TlGaTe2, sheet; DFT (PBE) (remark: doubtful); IP 4.67 eV